| crystal | space group | case | functional | total spin-up minus spin-down population of the Al atoms [electrons] | total spin-up minus spin-down population of the O atoms [electrons] | total spin-up minus spin-down population of the Os atoms [electrons] |
|---|---|---|---|---|---|---|
| α-Al2O3 | No. 167 | osmium atom occupying an aluminum lattice site, q = +2, S = 3/2, approximately C3 symmetry | PBEsol on HSE06 geometries | 0.08 | 1.06 | 1.86 |